DFT results

Crystal; Symmetry; Case; Functional; Remark; Result
YAG (Y3Al5O12); Ia-3d; interstitial Cr; DD-RSH-CAM; "a lower state may be missing; a further charge may be stable; this method missed its lab check"; lowest stable charge state 0.00 e
bare Co(0001); -; "band of the bend of NH bonded to C and two Co (the 3rd highest in wavenumber of 3 such; one mode per cell) at the reacting site after the step aniline → NHPh* + H* (aniline dissociates at a bond to H), 0.8 nm² cell"; GGA-PBEsol; "not checked against measurements; the product may have lower forms"; infrared intensity per cell for polarization perpendicular to the surface 8.1 km/mol
(110)-oriented germanium in which every top surface atom carries one H atom; -; "etch step (*Ge)(*GeH)GeF2 + HF(g) → (*GeH)GeF3 + *GeH (HF breaking the Ge-Ge back bond; once the site has reacted with 1 HF), 1.36 nm² supercell"; r2SCAN+rVV10; not checked against measurements; "adsorption energy ΔE_ads of the unreacted species (more negative = more strongly bound) -0.41 eV; energy of reaction (infinitely separated reactants to product) -0.56 eV"
baddeleyite (zirconia); -; nearest-neighbor Ti_Zr–O_i pair, charge -1, spin 1/2, about C1 symmetry, nucleus: Ti with 7 O at 1.84 to 2.61 Å, part of the defect, 3.64 Å from the atom with the most spin; DD-PBE0 on HSE06 geometries; "transition-metal guests' couplings missed their lab check; this charge is never the stable one"; "A_iso(⁴⁷Ti) -0.14 MHz; ⁴⁷Ti anisotropic hyperfine coupling b (A∥ = a + 2b) -0.07 MHz"
bilayer of GaSe-type GaInS2 (S-Ga-In-S from the bottom) on GaSe sliding from AbbA BaaB to AbbA CbbC stacking; -; anion positions in capital letters, lowest plane first, strained to remove the lattice mismatch; DFT-LDA; not checked against measurements; peak interlayer shear stress (out of AbbA CbbC stacking) 351 MPa
amorphous In-Ga-Zn-O (In:Ga:Zn = 2:3:1); -; "12 O atoms (those within 4 Å of the defect) at an O vacancy (charge +2; the missing O was bonded to 1 In and 2 Ga; nearest metals Ga at 2.0 Å, In at 2.0 Å, Ga at 3.0 Å, Ga at 3.1 Å and Ga at 3.5 Å)"; r²SCAN; "not checked against measurements; a learned potential made the glass; without the cell's charged background, about 0.2 eV higher per unit of positive charge"; mean O 1s binding energy shift in the initial-state approximation, relative to the same atoms without the defect 0.22 eV
HCl* → Cl* + H*, CoAl(110), Al/Co-terminated, 7.7 Cl·nm⁻² pre-adsorbed; -; 0.91 nm² surface supercell; optB88-vdW//rev-vdW-DF2; "the same calculation in rev-vdW-DF2 missed its lab check on clean surfaces' barriers; the saddle is mainly another motion than the bond's breaking; the clean surface's value is doubtful"; ΔE_TS relative to the clean surface (gas-phase reference for both) 0.26 eV
m-hafnium oxide; -; nearest-neighbor Sc_Hf–Va_O pair, lowest-energy structure taken separately for each charge; r²SCAN; not checked against measurements; "algebraically smallest eigenvalue of P_ij, the elastic dipole tensor, in the -1 charge state with E_F at the valence-band edge (positive if the crystal expands) -3.5 eV; middle of the three eigenvalues of the elastic dipole P, charge state q = -1, Fermi level pinned at the VBM, P > 0 for expansion -2.2 eV; largest principal value of the elastic dipole tensor in charge state -1 with the Fermi level at the VBM (positive for lattice expansion) 2.9 eV"
Al(C2H5)2(dmap) adsorbed on Al/Cu-terminated θ-CuAl2(101); -; dmap: 1-dimethylamino-2-propoxide; r2SCAN+rVV10//rev-vdW-DF2; the same calculation in rev-vdW-DF2 missed its lab check; "E_ads (negative if bound) -1.78 eV; formation energy with Al(s), CH4(g), H2O(g), NH3(g) and H2(g) as reference species 4.80 eV"
amorphous indium zinc oxide with an atomic In:Zn ratio of 1:2; -; "O atom (of a hydroxyl; neighbours Zn at 1.99 Å (which has 4 O), Zn at 2.03 Å (4 O), Zn at 2.12 Å (6 O); H at 0.986 Å; 0.99 Å from the defect) at interstitial H (charge +1; as a hydroxyl; nearest metals Zn at 2.3 Å, Zn at 2.4 Å, In at 2.5 Å, Zn at 2.5 Å and Zn at 2.6 Å)"; HSE06 ΔSCF on r2SCAN geometries; "a learned potential made the glass; without the cell's charged background, about 0.2 eV higher per unit of positive charge"; core-electron binding energy shift ΔCEBE of O 1s from the O mean in the defect-free film 1.33 eV
α-alumina; R-3c; nearest-neighbor Hf_Al–Va_O pair, charge 0, spin 1/2, about C1 symmetry, nucleus: Al with 5 O at 1.85 to 2.00 Å, 3.15 Å from the atom with the most spin; DD-PBE0 on HSE06 geometries; the isotropic part lacks core polarization; "isotropic component of the aluminum-27 hyperfine interaction -51.3 MHz; axial part b of the aluminum-27 hyperfine interaction (A∥ = A_iso + 2b) -2.41 MHz"
dissociation of adsorbed Ni(CH2CHCH2)2 into adsorbed Ni(CH2CHCH2) and CH2CHCH2 on Si-terminated NiSi2(111) with 7.8 preadsorbed H atoms per nm²; -; 1.15 nm² surface supercell; harmonic transition-state theory on r2SCAN+rVV10//rev-vdW-DF2; "the same calculation in rev-vdW-DF2 missed its lab check on clean surfaces' barriers; may be too fast, as any rise to the separated fragments isn't counted"; log₁₀ of the reaction probability per gas-surface collision at 300 °C, without blocking by the layer 0.0
a-HfSiO4; -; reaction Hf-O + H2S → Hf-SH + H-O of one molecule with one Hf-O bond, at one Hf–O–Hf linkage of 107°, 1.97 Å breaking bond selected for a low-energy final state, target Hf bonded to 6 O, leaving O to 2 Hf; PBE0-D3(BJ) on r2SCAN+rVV10 geometries; a learned potential made the glass; "computed E_g(Γ) before the molecule arrives 6.72 eV; computed zone-centre energy gap of the cell before the neighbouring molecule reacts 6.63 eV"
KNbO3 (perovskite); -; (111) film strained biaxially by +2%, Cm symmetry, a_pc ≤ b_pc ≤ c_pc; PBEsol on r2SCAN+rVV10 geometries; this method missed its lab check; "ion-clamped dielectric constant in the a direction 5.24; ε^∞_bb 5.24; high-frequency dielectric constant along c 5.24"
amorphous In-Zn oxide (In:Zn = 1:5); -; "In atom (bonded to 6 O; to 5 O without the defect; 2.63 Å from the defect) at interstitial H (charge -1; as a hydroxyl; nearest metals Zn at 2.3 Å, Zn at 2.3 Å, Zn at 2.6 Å, In at 2.6 Å and In at 2.6 Å)"; HSE06 on r2SCAN geometries; "such values missed their lab check, which had only other elements; a learned potential made the glass; metals trap two of the electrons, and in HSE06 such forms are almost never as stable as charge +1"; ¹¹⁵In NQCC (C_Q) 125 MHz
adsorbed Ti monomer on Au(111) stretched biaxially by 3%; -; -; r2SCAN+rVV10; functionals disagree on its spin; hcp−fcc hollow-site energy difference -0.051 eV
amorphous Ga2O3; -; O atom (bonded to 3 Ga at 1.85 to 1.89 Å), defect-free, melt-quenched sample 5; LAK on r2SCAN geometries; "such values missed their lab check; a learned potential made the glass"; NQCC C_Q for ¹⁷O 5.16 MHz
InAl3As4; P-43m; Fe on In's site, an ordered alloy; r²SCAN; -; "r_min(Fe–As), charge state q = 0 2.45 Å; magnitude of the Fe displacement from its lattice site for defect charge 0 0.01 Å; r_min(Fe–As), charge state q = -1 2.45 Å; magnitude of the Fe displacement from its lattice site for defect charge -1 0.00 Å"
amorphous In-Ga-Zn oxide (In:Ga:Zn = 1:2:1); -; O atom (bonded to 1 In and 2 Ga at 1.84 to 2.18 Å), defect-free, quenched sample 5; LAK on r2SCAN geometries; "such values missed their lab check; a learned potential made the glass"; NQCC C_Q for ¹⁷O 5.25 MHz
amorphous gallium zinc oxide with an atomic Ga:Zn ratio of 1:5; -; "Zn atom (bonded to 4 O; 3.33 Å from the defect) at an O vacancy (charge +2; the missing O was bonded to 4 Zn; nearest metals Zn at 1.9 Å, Zn at 2.0 Å, Zn at 2.3 Å, Zn at 2.4 Å and Ga at 2.9 Å)"; LAK on r2SCAN geometries; "such values missed their lab check; a learned potential made the glass; the sign means little, as η is near 1"; ⁶⁷Zn NMR quadrupolar coupling parameter C_Q -16.7 MHz
Zn-on-Hf substitutional defect near the amorphous HfO2/amorphous InGa3Zn2O8 heterointerface; -; 5.6 Å from interface 2 in a-HfO2, coordinated by 7 O; HSE; "one site in one model; a metastable level; involves a charge at which the stack's own anions bond to each other; not converged with the cell's size; this method missed its lab check"; "thermodynamic transition level ε(+2/+1) relative to the valence band maximum of amorphous InGa3Zn2O8 1.29 eV; depth of the (+2/+1) defect level below the conduction band edge of amorphous InGa3Zn2O8 1.57 eV; thermodynamic transition level ε(+2/+1) relative to the valence band maximum of amorphous HfO2 1.18 eV; depth of the (+2/+1) defect level below the conduction band edge of amorphous HfO2 4.37 eV"
a-HfO2-coated a-In3GaZn2O8; -; "O atom (bonded to 3 Hf at 2.13 to 2.23 Å; 2.4 Å from the defect's centre; 2.5 Å into the amorphous HfO2 from the interface) at an O vacancy (charge 0; 0.4 Å into the amorphous HfO2 from the interface) in a stack"; PBEsol ΔSCF on HSE06 geometries; "atoms' shifts narrowly missed their lab check; one small model of the interface"; "O 1s chemical shift relative to the same atom in the absence of the defect -0.07 eV; O 1s chemical shift due to initial-state effects, relative to the same atom in the defect-free system -0.11 eV; final-state term of ΔE_B(O 1s) relative to the same atom in the defect-free model 0.04 eV"
Ni2Al3; P-3m1; Mg on Al's site, the lowest of the inequivalent sites; optB86b-vdW on r2SCAN geometries; not checked against measurements; heat of solution of magnesium (references: bulk Mg and bulk Al) 1.01 eV
amorphous indium gallium oxide with an atomic In:Ga ratio of 1:2; -; "O atom (neighbours Ga at 1.82 Å (which has 4 O), Ga at 1.83 Å (4 O), In at 2.55 Å (5 O); 2.4 Å from the defect) at interstitial H (charge -1; as H on metal; nearest metals Ga at 1.8 Å, In at 2.0 Å, In at 2.1 Å, Ga at 3.0 Å and Ga at 3.6 Å)"; LAK on r2SCAN geometries; "such values missed their lab check; a learned potential made the glass; usually not the lowest form at this charge"; "NQCC C_Q for ¹⁷O 5.91 MHz; asymmetry parameter η of the electric field gradient tensor 0.49"
a Si vacancy with added 2 H near the interface of nitrided SiO2 on 4H-SiC(11-20); -; 2.2 Å into the 4H-SiC from interface 1; TASK; "one site in one model; the defect moves or rebonds away from this site; includes a wider rearrangement of the stack; a broken-symmetry spin state; the same calculation in HSE06 missed its lab check"; ε(+2/0) − E_VBM, 4H-SiC 0.04 eV
Si(100)-(2×1), with one Cl on each dimer atom; -; "etch step Cl(g) → Cl (on the site's own Si), with the surface's P-Si and Si-Cl parted, and Si-Cl formed (the first reaction of Cl• near the Si-Si dimer bond of (*Si)2(*SiCl)SiCl; doped with P; P in place of a subsurface Si, two bonds from the site), 1.18 nm² cell"; r2SCAN+rVV10; "this method missed its lab check on barriers; another bond may react more easily; no saddle was found; semilocal DFT tends to lower or remove radicals' barriers"; barrier height measured from the initial state of the reaction path 0.00 eV
SiC; P63mc; interstitial N at the C core of the Frank partial of vacancy type, 4H polytype, Burgers vector 1/4[0001], line along ⟨11-20⟩, fault plane (0001), lowest core structure found, one defect per 12.3 Å of line; r²SCAN; -; "nearest-neighbor distance of N in bulk, q = 0 1.38 Å; q_Löwdin(N), bulk, defect charge 0 -0.73 e; Hirshfeld magnetic moment of N in the bulk in charge state 0 0.10 μB; relaxation volume in the bulk, charge state 0 11.4 Å3"
MoO2* → MoO* + O* on the Si-terminated Mo5Si3(110) surface; -; -; optB88-vdW//rev-vdW-DF2; "the same calculation in rev-vdW-DF2 missed its lab check; the saddle has no imaginary mode on a rigid slab"; activation barrier relative to the adsorbed reactant 0.32 eV
CH3CHOH adsorbed on Mo(110) precovered with 1.7 PhEt per nm²; -; 1.75 nm² cell, PhEt: ethylbenzene; rev-vdW-DF2; the search may have missed a lower arrangement of the layer; "minimum adsorbate–surface C–Mo distance 2.29 Å; minimum adsorbate–surface H–Mo distance 2.02 Å; minimum adsorbate–surface O–Mo distance 2.25 Å; longest intra-adsorbate C-H bond length 1.16 Å; carbon–carbon bond length in the adsorbate 1.52 Å; length of the C–O bond in the adsorbed state 1.52 Å"
Sr/Nb co-doped tetragonal ZrO2 (P42/nmc) with 6.25% Sr and 12.5% Nb on the cation sites; -; zero pressure, one Zr26Nb4Sr2O64 SQS; DFT-LDA; "the same calculation in r2SCAN+rVV10 missed its lab check; the tetragonal cell is distorted, and is tetragonal only on average"; ΔE relative to the polar Pca2_1 phase -0.6 meV per formula unit
Pt(111) (clean surface); -; ordered monolayer of the alkyne C14H26 (R-C≡CH → RCC* + ½ H2, R = dodecyl), molecular coverage 5 nm⁻², 1 per periodic cell; r2SCAN+rVV10 on rev-vdW-DF2 geometries; "this kind of calculation missed its lab check; such changes were mostly too negative"; ΔWF upon coating -2.31 eV
the gas-phase ligand exchange Rh(CH2CHCH2)(CO)2 + SiCl(CH3)3 → RhCl(CO)2 + Si(CH2CHCH2)(CH3)3; -; -; ωB97X-D3(BJ); -; "TS entropy at 298 K and 1 bar relative to separated reactants (singlet pathway, step 1 of 2) -188.5 J/(mol K); zero-point part of the activation enthalpy with respect to the separated reactants in step 1 of the 2-step singlet mechanism 4.5 kJ/mol"